Calculated properties

Formula	Space group	System	Method	Remark	Surface energy [J/m2]
monoclinic Ag3BiSe4	C2/m	(111) facet	r2SCAN+rVV10	-	0.6
monoclinic O9ScV3	P2_1/m	(10-2) facet	r2SCAN meta-GGA	-	0.5
tetragonal B2Ru5Ta3	P4/mbm	(311) facet	r2SCAN meta-GGA	-	3.1
orthorhombic BaSc2Te4	Pnma	(111) facet	r2SCAN+rVV10	-	0.7
hexagonal Bi2CoHf6	P-62m	(10-10) facet, nonmagnetic calculation	r2SCAN meta-GGA	-	1.3
orthorhombic Co3Ni4Zr2	Fmmm	(100) facet	r2SCAN meta-GGA	-	2.3
monoclinic C3O2Zr8	C2/m	(10-1) facet	r2SCAN meta-GGA	-	1.8
Ba4BiAsO	I4mm	(103) surface	r2SCAN+rVV10	may be polar	0.7
Cr3Si-type PtTi3	-	(321) facet	r2SCAN+rVV10	-	2.5
orthorhombic CePtSi2	Cmcm	(131) facet	r2SCAN meta-GGA	-	1.3
monoclinic C3Hf2V2	C2/m	(31-1) facet	r2SCAN meta-GGA	-	2.1
monoclinic SbSc5Te5	C2/m	(101) facet	r2SCAN meta-GGA	-	0.4
Cu4Ge	I4/m	(121) surface	r2SCAN meta-GGA	-	1.2
inverse trirutile Cr2WO6	P42/mnm	(001) surface	r2SCAN meta-GGA	-	1.6
orthorhombic GeIn3O6	Cmc2_1	(110) facet	r2SCAN meta-GGA	-	0.5
orthorhombic MnRb2Te2	Ibam	(100) facet	r2SCAN meta-GGA	-	0.2